Calculated properties

Calculations on molybdenum substituting for hafnium in baddeleyite-type hafnium dioxide (spin state with total moment 2 μB for defect charge 0 and 3 μB for defect charge -1) with HSE (remark: the host also self-traps holes; such energies were too low in their lab check) yield a vertical optical emission energy, defect to valence band, charge -1 before capture of 2.66 eV and a vertical valence-band-to-defect transition energy, initial charge 0 of 5.40 eV.
Calculations on antisite gallium on the nitrogen sublattice in hexagonal gallium(III) nitride (spin state with total moment 0 μB for defect charge +4 and 1 μB for defect charge +3) with r²SCAN (remark: one charge is never the lowest (negative U); such energies were too low in their lab check) yield a vertical transition energy for radiative electron capture, initial charge state +4 of 1.29 eV and a vertical valence-band-to-defect transition energy, initial charge +4 of 1.07 eV.
With r²SCAN, we obtain for interstitial H in diamond cubic Si (space group Fd-3m) (net spin 0 μB at charge +1 and 1 μB at charge 0) (remark: one charge is never the lowest (negative U); such energies were too low in their lab check) a vertical transition energy for radiative electron capture, initial charge state +1 of 0.12 eV, a vertical electron photoionization energy of the defect in charge state 0 of 0.19 eV, a vertical optical emission energy, defect to valence band, charge 0 before capture of 0.58 eV and a vertical valence-band-to-defect transition energy, initial charge +1 of 0.65 eV.
With HSE, we obtain for interstitial Ir in 4H-SiC (space group P63mc) (net spin 1 μB at charge +2 and 0 μB at charge +1, in a metastable form at charge +2) (remark: one charge is never the lowest (negative U); such energies were too low in their lab check) a vertical transition energy for radiative electron capture, initial charge state +2 of 2.39 eV and a vertical valence-band-to-defect transition energy, initial charge +2 of 0.75 eV.
With HISS, we obtain for a pair made of magnesium substituting for silicon and a nitrogen vacancy in β-trisilicon tetranitride (space group No. 176) (on N bonded to 3 Si at 1.73 Å on average, magnetization 0 μB per cell at charge -1 and 1 μB per cell at charge -2) (remark: such values missed their lab check) a vertical transition energy for radiative electron capture, initial charge state -1 of 0.65 eV, a vertical electron photoionization energy of the defect in charge state -2 of 2.78 eV, a vertical optical emission energy, defect to valence band, charge -2 before capture of 3.85 eV and a vertical valence-band-to-defect transition energy, initial charge -1 of 5.98 eV.
With HISS, we obtain for platinum substituting for silicon in zinc-blende Si$_{0.5}$Ge$_{0.5}$ (ordered alloy, total magnetic moment 2 μB for q = 0 and 1 μB for q = -1) (remark: the same atoms are lower as another defect; the spin is unsure; a lower electronic state was found; such values missed their lab check) a vertical transition energy for radiative electron capture, initial charge state 0 of 0.36 eV, a vertical electron photoionization energy of the defect in charge state -1 of 0.73 eV, a vertical optical emission energy, defect to valence band, charge -1 before capture of 0.62 eV and a vertical valence-band-to-defect transition energy, initial charge 0 of 0.99 eV.
Calculations on an interstitial carbon atom in sapphire (aluminium oxide) (μ$_{tot}$(q = +1) = 1 μB, μ$_{tot}$(q = 0) = 0 μB, q = 0 in a metastable atomic configuration) with DD-r2SCAN (remark: one charge is never the lowest (negative U); such values missed their lab check) yield a vertical transition energy for radiative electron capture, initial charge state +1 of 1.50 eV, a vertical electron photoionization energy of the defect in charge state 0 of 7.10 eV, a vertical optical emission energy, defect to valence band, charge 0 before capture of 3.05 eV and a vertical valence-band-to-defect transition energy, initial charge +1 of 8.65 eV.
With r²SCAN, we obtain for zinc substituting for aluminum in wurtzite aluminium nitride (space group No. 186) (spin state with total moment 2 μB for defect charge +1 and 1 μB for defect charge 0) (remark: one charge would lose its carrier to a band; such energies were too low in their lab check) a vertical transition energy for radiative electron capture, initial charge state +1 of 4.66 eV and a vertical valence-band-to-defect transition energy, initial charge +1 of 0.24 eV.